Calculated properties

AM05 predicts that PtCuAl$_{2}$ (P$\bar{3}$m1) has a cell volume per atom of 15.8 Å^3/atom.